First-principles data

compound, system, theory, remark, result
bare m-ZrO₂(1̄11) surface, "surface Zr atom (bonded to 6 O, and to N of the adsorbate; 1.1 Å below the adsorbate-free surface's top heavy atom) beside intact adsorbed HNMe2, surface coverage 0.75 nm⁻²", r2SCAN ΔSCF on r2SCAN+rVV10 geometries, "its lab check passed, but had no case like this; less sure for a transition metal in a compound", core-level Zr 3d5/2 binding-energy shift (relative to the substrate's own line) 0.11 eV; initial-state part of the Zr 3d5/2 shift (relative to the substrate's own line) 0.09 eV; final-state (screening) part of the Zr 3d5/2 shift (relative to the substrate's own line) 0.02 eV
"Si(100)-(2×1), with one H on each dimer atom", "Zr atom (in C9H17N2Zr; bonded to 2 N and 5 C, and to Si of the surface) of the adsorbed product of the step Si-H* + ZrCp(NMe2)3 → Si-Zr(C5H5)(NMe2)2* + HNMe2, coverage 0.85 per nm²", PBEsol ΔSCF on r2SCAN+rVV10 geometries, not checked against measurements; the product may have lower forms; less sure for a transition metal in a compound, core-level Zr 3d5/2 binding-energy shift (relative to Zr bonded to 3 N and 5 C in gaseous ZrCp(NMe2)3) -0.19 eV
non-crystalline Al₂O₃ carrying 7.2 OH per nm² of surface, "Zr atom (bonded to 4 N, and to O of the surface) of intact adsorbed Zr(NEtMe)4, surface coverage 0.45 nm⁻²", PBEsol ΔSCF on r2SCAN+rVV10 geometries, "not checked against measurements; one small patch, and a learned potential made the glass; the surface is metastable, as it has a lower form; at best metastable, as a reacted form is lower; a bond of the surface opens; less sure for a transition metal in a compound", core-level Zr 3d5/2 binding-energy shift (relative to Zr bonded to 4 N in gaseous Zr(NEtMe)4) 0.74 eV
pristine Si₀.₅Ge₀.₅(100) with buckled dimers in a p(2×2) arrangement, "Zr atom (bonded to 4 Cl, and to 2 Ge of the surface) of intact adsorbed ZrCl4, surface coverage 0.82 nm⁻²", PBEsol ΔSCF on r2SCAN+rVV10 geometries, "not checked against measurements; one random arrangement of the alloy; less sure, as electrons probably drifted into a level that the hole pulls down; less sure for a transition metal in a compound", core-level Zr 3d5/2 binding-energy shift (relative to Zr bonded to 4 Cl in gaseous ZrCl4) -2.79 eV
clean Mo(110) surface, "Zr atom (bonded to 4 N) of intact adsorbed Zr(NEtMe)4, surface coverage 0.65 nm⁻²", RPBE ΔSCF on r2SCAN+rVV10 geometries, not checked against measurements; less sure for a transition metal in a compound, "core-level Zr 3d5/2 binding-energy shift (relative to Zr bonded to 4 N in gaseous Zr(NEtMe)4, after adding the adsorbate-free surface's work function) -0.58 eV"